Calculated properties

the CsCl-type RuAl(110) / 7 atomic planes of Ta-terminated rock-salt TaN(111) / CsCl-type RuAl(110) junction, listed from the bottom up, matched at 8:12:8 surface cells, strained by up to 3%, each crystal's close-packed rows turned from the last one's by 7° then 7°; r²SCAN + Landauer transport (remark: this method missed its lab check on sharp joins of pure metals; an idealized interface; it has moments that may be an artifact); specific resistance: 3.69 fΩ m²; mean electron reflection probability: 83.3 %; Landauer conductance per area: 0.2258 ×10¹⁵ S/m²
junction formed by CsCl-type NiAl(110) on bcc Mo(110), bottom layer named first, 6:4 surface-cell coincidence, residual strain ≤ 2.5%, close-packed rows at 16° to those of the preceding crystal; PBEsol + Landauer transport (remark: the same calculation in r2SCAN missed its lab check on sharp joins of pure metals; an idealized interface); specific resistance: 1.61 fΩ m²; mean electron reflection probability (incident from the lower Mo): 65.7 %; mean electron reflection probability (incident from the upper NiAl): 62.4 %; Landauer conductance per area: 0.3987 ×10¹⁵ S/m²
Ir/B/Ir sandwich with fcc (111) leads and an B coverage of 6.9 atoms/nm², layers listed bottom-up, with close-packed rows aligned and the two leads in twin orientation; LAK + Landauer transport (remark: the same calculation in r2SCAN missed its lab check on sharp joins of pure metals; an idealized interface); specific resistance: 0.843 fΩ m²; mean electron reflection probability: 61.1 %; Landauer conductance per area: 0.7244 ×10¹⁵ S/m²
twin boundary in MoP (WC-type, twin plane (32-52)); r²SCAN + Landauer transport (remark: this method missed its lab check on pure metals' clean boundaries); specific resistance: 3.10 fΩ m²; mean electron reflection probability: 66.3 %; Landauer conductance per area: 0.2137 ×10¹⁵ S/m²
bcc Mo(110) / AlNi-terminated Cmmm Ni5Al3(001) junction, bottom-up, matched 14:4 in-plane cells, ≤ 2.4% lattice strain, aligned close-packed directions; PBEsol + Landauer transport (remark: the same calculation in r2SCAN missed its lab check on sharp joins of pure metals; an idealized interface); specific resistance: 2.06 fΩ m²; mean electron reflection probability (incident from the lower Mo): 74.5 %; mean electron reflection probability (incident from the upper Ni5Al3): 52.0 %; Landauer conductance per area: 0.3074 ×10¹⁵ S/m²
Al substituting for Ru at the asymmetric 35.4° grain boundary (1 -4 1)/(-11 -4 5) (Σ27) in CsCl-type RuAl, lowest arrangement found, 3.53 antisite atoms per nm²; LAK + Landauer transport (remark: the same calculation in r2SCAN missed its lab check on pure metals' clean boundaries); specific resistance: 1.90 fΩ m²; mean electron reflection probability (incident from the (1 -4 1) grain): 71.1 %; mean electron reflection probability (incident from the (-11 -4 5) grain): 72.1 %; Landauer conductance per area: 0.3764 ×10¹⁵ S/m²
6.9 C/nm² at the interface of two hcp Ru(10-10) crystals, bottom-to-top order, close-packed directions parallel; r²SCAN + Landauer transport (remark: this method missed its lab check on sharp joins of pure metals; an idealized interface; it has moments that may be an artifact); specific resistance: 0.742 fΩ m²; mean electron reflection probability: 51.2 %; Landauer conductance per area: 0.6900 ×10¹⁵ S/m²
(109)[010] symmetric tilt grain boundary in C11b WSi2; PBEsol + Landauer transport (remark: the same calculation in r2SCAN missed its lab check on pure metals' clean boundaries; sensitive to the cell, as the crystal has few channels); specific resistance: 6.33 fΩ m²; mean electron reflection probability: 50.5 %; Landauer conductance per area: 0.07985 ×10¹⁵ S/m²
Ti-terminated C49 TiSi2(010) / 8 F atoms per nm² / Si2-terminated C49 TiSi2(010) junction, bottom-to-top order, close-packed directions parallel; PBEsol + Landauer transport (remark: the same calculation in r2SCAN missed its lab check on sharp joins of pure metals; an idealized interface); specific resistance: 14.9 fΩ m²; mean electron reflection probability: 76.8 %; Landauer conductance per area: 0.05155 ×10¹⁵ S/m²
Σ9(552)/(-1-12)[1-10] asymmetric tilt GB in fcc Rh; PBEsol + Landauer transport (remark: the same calculation in r2SCAN missed its lab check); specific resistance: 0.420 fΩ m²; mean electron reflection probability (incident from the (552) grain): 48.5 %; mean electron reflection probability (incident from the (-1-12) grain): 49.3 %; Landauer conductance per area: 1.165 ×10¹⁵ S/m²
Σ9(111)/(-1-15)[1-10] asymmetric tilt GB in fcc Al; r²SCAN + Landauer transport (remark: this method missed its lab check); specific resistance: 0.312 fΩ m²; mean electron reflection probability (incident from the (111) grain): 29.2 %; mean electron reflection probability (incident from the (-1-15) grain): 32.4 %; Landauer conductance per area: 0.9852 ×10¹⁵ S/m²
Σ67 (337)[1-10] symmetric tilt grain boundary in fcc Ag; r²SCAN + Landauer transport (remark: this method missed its lab check; a lower structure may exist; may depend on the cell's size; the boundary changed form in its last relaxation); specific resistance: 0.0861 fΩ m²; mean electron reflection probability: 6.97 %; Landauer conductance per area: 0.8094 ×10¹⁵ S/m²
bcc Mo(110) / 3.1 O atoms per nm² / hcp Ru(0001) junction, bottom layer named first, 14:15 surface-cell coincidence, residual strain ≤ 1.4%, close-packed rows at 11° to those of the preceding crystal; PBEsol + Landauer transport (remark: the same calculation in r2SCAN missed its lab check on sharp joins of pure metals; an idealized interface); specific resistance: 0.931 fΩ m²; mean electron reflection probability (incident from the lower Mo): 50.1 %; mean electron reflection probability (incident from the upper Ru): 63.2 %; Landauer conductance per area: 0.6087 ×10¹⁵ S/m²
Σ17 (410)[001] symmetric tilt grain boundary in L12 Al3Sc; PBEsol + Landauer transport (remark: the same calculation in r2SCAN missed its lab check on pure metals' clean boundaries); specific resistance: 1.84 fΩ m²; mean electron reflection probability: 51.7 %; Landauer conductance per area: 0.2808 ×10¹⁵ S/m²
the Σ89 (994)[1-10] symmetric tilt grain boundary in bcc W; r²SCAN + Landauer transport (remark: this method missed its lab check; may not be converged); specific resistance: 1.35 fΩ m²; mean electron reflection probability: 52.9 %; Landauer conductance per area: 0.3908 ×10¹⁵ S/m²
Cu/F/Cu sandwich with fcc (111) leads and an F coverage of 3 atoms/nm², bottom-up layer sequence, 0° between close-packed rows, leads aligned with one another; PBEsol + Landauer transport (remark: the same calculation in r2SCAN missed its lab check on sharp joins of pure metals; an idealized interface); specific resistance: 0.247 fΩ m²; mean electron reflection probability: 21.6 %; Landauer conductance per area: 0.8745 ×10¹⁵ S/m²
Σ31 (7-32)[11-2] symmetric tilt grain boundary in CsCl-type RhAl; r²SCAN + Landauer transport (remark: this method missed its lab check on pure metals' clean boundaries; may not be converged); specific resistance: 3.67 fΩ m²; mean electron reflection probability: 61.6 %; Landauer conductance per area: 0.1678 ×10¹⁵ S/m²
the bcc Mo(110) / 6 atomic planes of O-terminated monoclinic MoO2(010) / bcc Mo(110) junction, listed from the bottom up, matched at 12:3:12 surface cells, strained by up to 2.8%, each crystal's close-packed rows turned from the last one's by 12° then 12°; LAK + Landauer transport (remark: the same calculation in r2SCAN missed its lab check on sharp joins of pure metals; an idealized interface; a layer is distorted or partly rebuilt; a lower structure may exist); specific resistance: 3.49 fΩ m²; mean electron reflection probability: 79.8 %; Landauer conductance per area: 0.2289 ×10¹⁵ S/m²
(10-14)[1-210] symmetric tilt grain boundary of hcp Os; LAK + Landauer transport (remark: the same calculation in r2SCAN missed its lab check); specific resistance: 0.860 fΩ m²; mean electron reflection probability: 55.6 %; Landauer conductance per area: 0.6468 ×10¹⁵ S/m²
the Σ9 (110) twist grain boundary in bcc Mo; LAK + Landauer transport (remark: the same calculation in r2SCAN missed its lab check); specific resistance: 1.14 fΩ m²; mean electron reflection probability: 55.9 %; Landauer conductance per area: 0.4914 ×10¹⁵ S/m²
fcc-Cu(111)/B20-PtAl(001) interface, bottom layer named first, 17:4 surface-cell coincidence, residual strain ≤ 1.9%, close-packed rows at 6° to those of the preceding crystal; r²SCAN + Landauer transport (remark: this method missed its lab check on sharp joins of pure metals; an idealized interface); specific resistance: 6.68 fΩ m²; mean electron reflection probability (incident from the lower Cu): 90.6 %; mean electron reflection probability (incident from the upper PtAl): 49.5 %; Landauer conductance per area: 0.1048 ×10¹⁵ S/m²
the bcc Mo(110) / CsCl-type IrAl(110) junction, listed from the bottom up, matched at 4:2 surface cells, strained by up to 2.6%, close-packed rows parallel; PBEsol + Landauer transport (remark: the same calculation in r2SCAN missed its lab check on sharp joins of pure metals; an idealized interface); specific resistance: 6.91 fΩ m²; mean electron reflection probability (incident from the lower Mo): 91.0 %; mean electron reflection probability (incident from the upper IrAl): 65.3 %; Landauer conductance per area: 0.1132 ×10¹⁵ S/m²
Σ13 (510)[001] symmetric tilt grain boundary in CsCl-type IrAl; PBEsol + Landauer transport (remark: the same calculation in r2SCAN missed its lab check on pure metals' clean boundaries; the boundary changed form in its last relaxation); specific resistance: 6.22 fΩ m²; mean electron reflection probability: 67.8 %; Landauer conductance per area: 0.1090 ×10¹⁵ S/m²
MnP-type PtSi(010) / NaCl-type TaN(111) (7 atomic planes, Ta-terminated) / MnP-type PtSi(010) junction, bottom-to-top order, 1:4:1 commensurate interface supercell (surface cells per layer), max. strain 2.9%, layer-to-layer twist of close-packed rows 15°, then 15°; PBEsol + SOC + Landauer transport (remark: the same calculation in r2SCAN missed its lab check on sharp joins of pure metals; an idealized interface; a layer is distorted or partly rebuilt); specific resistance: 5.02 fΩ m²; mean electron reflection probability: 66.4 %; Landauer conductance per area: 0.1324 ×10¹⁵ S/m²
melt-quenched TiN film of about 10 Å thickness between two fcc Rh(111) crystals, the lowest in energy of 3 small samples, listed from the bottom up, close-packed rows parallel, the two leads twinned; PBEsol + Landauer transport (remark: the same calculation in r2SCAN missed its lab check on sharp joins of pure metals; a learned potential made the glass; the film is partly ordered); specific resistance: 4.74 fΩ m²; mean electron reflection probability: 91.2 %; Landauer conductance per area: 0.1924 ×10¹⁵ S/m²
Σ13 (320)[001] symmetric tilt grain boundary in rock-salt ZrN; r²SCAN + Landauer transport (remark: this method missed its lab check on pure metals' clean boundaries; may not be converged); specific resistance: 0.945 fΩ m²; mean electron reflection probability: 51.5 %; Landauer conductance per area: 0.5449 ×10¹⁵ S/m²
twin boundary in TaN (WC-type, twin plane (21-33)); r²SCAN + Landauer transport (remark: this method missed its lab check on pure metals' clean boundaries; a lower structure may exist; sensitive to the cell, as the crystal has few channels); specific resistance: 74.9 fΩ m²; mean electron reflection probability: 69.1 %; Landauer conductance per area: 0.009225 ×10¹⁵ S/m²
Si-rich antiphase boundary on (1 1 1) with displacement vector 1/2[1 0 0] in fluorite CoSi2; PBEsol + Landauer transport (remark: the same calculation in r2SCAN missed its lab check on pure metals' clean boundaries); specific resistance: 0.758 fΩ m²; mean electron reflection probability: 38.7 %; Landauer conductance per area: 0.5103 ×10¹⁵ S/m²
the asymmetric 40.5° grain boundary (5 -14 3)/(-5 -13 6) (Σ23) in fcc Au; PBEsol + Landauer transport (remark: the same calculation in r2SCAN missed its lab check; a form of nearly equal energy has another resistance; may not be converged); specific resistance: 0.276 fΩ m²; mean electron reflection probability (incident from the (5 -14 3) grain): 19.9 %; mean electron reflection probability (incident from the (-5 -13 6) grain): 19.2 %; Landauer conductance per area: 0.7081 ×10¹⁵ S/m²
27.6 O atoms per nm² between two CsCl-type NiAl(110) crystals, bottom-to-top order, close-packed directions parallel; PBEsol + Landauer transport (remark: the same calculation in r2SCAN missed its lab check on sharp joins of pure metals; an idealized interface; tunneling, so only an order of magnitude; its magnetic state is unsure; a lower structure may exist); specific resistance: 122 fΩ m²; mean electron reflection probability: 99.2 %; Landauer conductance per area: 0.008160 ×10¹⁵ S/m²
(301)[010] symmetric tilt grain boundary in C11b MoSi2; r²SCAN + Landauer transport (remark: this method missed its lab check on pure metals' clean boundaries; sensitive to the cell, as the crystal has few channels); specific resistance: 12.9 fΩ m²; mean electron reflection probability: 59.5 %; Landauer conductance per area: 0.04612 ×10¹⁵ S/m²
(22-43) twin boundary in WC-type WC; r²SCAN + Landauer transport (remark: this method missed its lab check on pure metals' clean boundaries); specific resistance: 8.94 fΩ m²; mean electron reflection probability: 71.0 %; Landauer conductance per area: 0.07941 ×10¹⁵ S/m²